Simulation summary

[r²SCAN on HSE06 geometries] MgO (space group Fm-3m), Sc on Mg's site next to interstitial H, charge +1, spin 1/2, about C3v symmetry, nucleus: Mg with 6 O at 2.08 to 2.11 Å, 3.38 Å from the atom with the most spin, mean of 3 alike (remark: this charge is never the stable one; the isotropic part lacks core polarization): A_iso(²⁵Mg) = -0.67 MHz, b(²⁵Mg) = (A∥ − a)/2 = -0.20 MHz